DFT results

formula, symmetry, functional, remark, result
silver bismuth tin oxide (Ag₂BiSnO₆), "C2, no. 5", r²SCAN, -, density 7.06 g/cm3; energy relative to competing phases 184 meV atom⁻¹; cohesive energy (E_coh) 3.61 eV/atom
aluminum zirconium selenide (AlZr₂Se₆), "P2₁/m, no. 11", r²SCAN+rVV10, -, density 5.08 g/cm3; energy relative to competing phases 28 meV atom⁻¹; cohesive energy (E_coh) 4.86 eV/atom
B₆C₈Mg₃, "P2₁/c, no. 14", r²SCAN, -, magnetic moment per atom 0.00 μB per atom
CrGdMnO₆Sr, "P2₁, no. 4", r²SCAN+U, the magnetic order is undecided, maximum local moment m_max 6.88 μB; μ_0M_s 0.73 T; energetic preference for ferromagnetism over the lowest-lying alternative ordering -32 meV per magnetic atom
delafossite YCuO2, R-3m, r²SCAN, -, density 5.00 g/cm3; energy relative to competing phases 21 meV atom⁻¹; cohesive energy (E_coh) 6.02 eV/atom
niobium vanadium germanide (Nb₃V₂Ge), "C2, no. 5", r²SCAN, -, magnetic moment per atom 0.00 μB per atom
scandium osmium oxide (ScOsO₄), "P-42₁m, no. 113", r²SCAN, -, density 7.26 g/cm3; energy relative to competing phases 7 meV atom⁻¹; cohesive energy (E_coh) 6.18 eV/atom
manganese iron nickel germanide (MnFe₂NiGe₂), "P-3m1, no. 164", r²SCAN, -, shear elastic modulus 60 GPa; E 158 GPa
HfInGa2, P-4m2, r²SCAN, -, magnetic moment per atom 0.00 μB per atom
lanthanum scandium nitride (LaSc₂N₃), "P2₁/m, no. 11", r²SCAN, -, cell volume per atom 15.1 Å³/atom
ScVAsSe2, P1, r²SCAN+rVV10, -, cell volume per atom 21.0 Å³/atom
K3MoN3, Cmcm, r²SCAN, -, density 3.07 g/cm3; energy relative to competing phases -37 meV atom⁻¹; cohesive energy (E_coh) 3.75 eV/atom